{"formula": "thermal ALD of Rh on Rh(111) from Rh(acac)(cod), then O2", "case": "doses: 10 Pa for 2 s then 100 Pa for 10 s, with 5 s purges, acac: acetylacetonate, cod: 1,5-cyclooctadiene", "xc": "a mean-field microkinetic model on RPBE//rev-vdW-DF2 (worse than guessing on published processes)", "remark": "this model missed its lab check; the model has no sink for the precursor's carbon, so any that stays limits growth; etching; that may be false, as this functional puts deposition too far uphill; the outcome rests on a by-product's vapour pressure, which is very unsure; etching may be this functional's error", "net areal density of Rh atoms added per cycle at 400 °C [atoms/nm²]": -1.5}